Computed values

When KNaPH [#156] is calculated with DFT (LDA) (remark: doubtful: it includes the strain energy of another functional's geometry), the formation energy is -0.37 eV/atom.
We ran DFT-r2SCAN on Ba2V3O9 [P21] and found that its formation energy is -2.96 eV/atom.
When SrSiO3 [#166] is calculated with DFT-PBEsol, the formation energy is -2.89 eV/atom. In experiments on SrSiO3 (C2/c), the formation enthalpy is -1633.9 kJ/mol (298 K).
We ran PET-MAD-S 1.6 (machine-learned potential) on SnAu2InBi [#156] and found that its formation energy is -0.03 eV/atom.
We ran DFT-PBEsol on TlHCl2 [#11] (remark: doubtful: it includes the strain energy of another functional's geometry) and found that its formation energy is -0.77 eV/atom.
We ran DFT-HSE06 on Zn8N4H3F [C222] and found that its formation energy is -0.09 eV/atom.
When TaRu2 [#227] is calculated with PET-OMat-S (machine-learned potential), the formation energy is -0.05 eV/atom.
When KHSe3 [P-1] is calculated with DFT-r2SCAN (remark: doubtful: it includes the strain energy of another functional's geometry), the formation energy is -0.43 eV/atom.
We ran PET-OMAD-S (machine-learned potential) on Ba4In2Te5Se3 [#1] and found that its formation energy is -1.18 eV/atom.
We ran PET-OMat-S (machine-learned potential) on CaLa2AgAu5 [#38] and found that its formation energy is -0.72 eV/atom.
We ran PET-MAD-S 1.6 (machine-learned potential) on Hf12IrPt3 [#202] and found that its formation energy is -0.53 eV/atom.
We ran TM on Ca4RhAg3 [#166] (remark: doubtful: it includes the strain energy of another functional's geometry) and found that its formation energy is -0.18 eV/atom.
We ran DFT-r2SCAN on Ag2In2STe3 [#5] and found that its formation energy is -0.41 eV/atom.
We ran DFT-HSE06 on Sr2Ag3GaAl4 [#115] and found that its formation energy is -0.27 eV/atom.
When Pd6CdGa [#187] is calculated with DFT-r2SCAN, the formation energy is -0.35 eV/atom.
We ran r²SCAN+SOC on BaTeSe [#44] (remark: doubtful: it includes the strain energy of another functional's geometry) and found that its formation energy is -1.49 eV/atom.
When Ag2SnTe3 [#36] is calculated with r²SCAN+SOC (remark: doubtful: it includes the strain energy of another functional's geometry), the formation energy is -0.15 eV/atom.
When CaHfV2O8 [#119] is calculated with mBEEF (remark: doubtful: it includes the strain energy of another functional's geometry), the formation energy is -3.06 eV/atom.
When PbSnSSe [R3m] is calculated with DFT-r2SCAN, the formation energy is -0.55 eV/atom.
When Hf6Sb2As [#189] is calculated with vdW-DF (remark: doubtful: it includes the strain energy of another functional's geometry), the formation energy is -0.36 eV/atom.
We ran PET-OMat-S (machine-learned potential) on Pt4TiPd3Si2Ge2 [#107] and found that its formation energy is -0.55 eV/atom.
When Rh3Pt12Cu [#123] is calculated with TM, the formation energy is -0.03 eV/atom.
When Au2HgSiSTeSe2 [#8] is calculated with PBEsol+D3 (remark: doubtful: it includes the strain energy of another functional's geometry), the formation energy is -0.12 eV/atom.
When AgBO2 [#122] is calculated with DFT (LDA) (remark: doubtful: it includes the strain energy of another functional's geometry), the formation energy is -1.71 eV/atom.
When Sc3NO3 [P21/m] is calculated with DFT-r2SCAN, the formation energy is -3.31 eV/atom.
We ran PET-OMat-S (machine-learned potential) on FePt2Au [#123] and found that its formation energy is -0.15 eV/atom.
We ran DFT-r2SCAN on ScPd2Sn [#194] and found that its formation energy is -0.85 eV/atom.
When InBP2 [#156] is calculated with DFT-HSE06 (remark: doubtful: it includes the strain energy of another functional's geometry), the formation energy is 0.10 eV/atom.
We ran DFT-PBEsol on Cs2K2Mg4Sb3As [#107] and found that its formation energy is -0.61 eV/atom.
We ran DFT (LDA) on Ni6In2N [#225] (remark: doubtful: it includes the strain energy of another functional's geometry) and found that its formation energy is -0.22 eV/atom.
When SrMoO4 [#63] is calculated with DFT-r2SCAN, the formation energy is -2.71 eV/atom. As measured, SrMoO4 (I41/a) has a formation enthalpy of -1561.1 kJ/mol, or -2.6966 eV/atom (298 K).
When LuAlH5F [#107] is calculated with DFT-r2SCAN, the formation energy is -0.83 eV/atom.